Calculated properties

| formula | symmetry | functional | result |
|---|---|---|---|
| Y₃Sc₃IrSi₂ | P6̄2m | DFT-r2SCAN | nearest-neighbour bond length d(Sc–Ir) 2.77 Å; nearest-neighbour bond length d(Sc–Si) 2.90 Å; nearest-neighbour bond length d(Y–Ir) 3.08 Å |
| K₃Pd₃P₂ | R3̄m | DFT-r2SCAN | nearest-neighbour bond length d(Pd–P) 2.34 Å; nearest-neighbour bond length d(K–P) 3.30 Å; shortest K–K distance 3.56 Å |
| Ca₂Zn₂Al | C2/m | DFT-r2SCAN | nearest-neighbour bond length d(Zn–Al) 2.59 Å; shortest Zn–Zn distance 2.59 Å; nearest-neighbour bond length d(Ca–Zn) 3.10 Å |
| BiCl | C2/m | r2SCAN+rVV10 | nearest-neighbour bond length d(Bi–Cl) 2.77 Å; shortest Bi–Bi distance 3.00 Å |
| CoF₂ | Pbcn | r2SCAN+U | nearest-neighbour bond length d(Co–F) 2.03 Å |
| K₃Cu₂Br₇ | I4/mmm | r2SCAN+rVV10 | nearest-neighbour bond length d(Cu–Br) 2.51 Å; nearest-neighbour bond length d(K–Br) 3.24 Å |
| Y₄In | I4/m | DFT-r2SCAN | shortest Y–Y distance 3.38 Å; nearest-neighbour bond length d(Y–In) 3.45 Å |
| FrPaBr₆ | R3̄m | r2SCAN+rVV10 | nearest-neighbour bond length d(Pa–Br) 2.70 Å; nearest-neighbour bond length d(Fr–Br) 4.16 Å |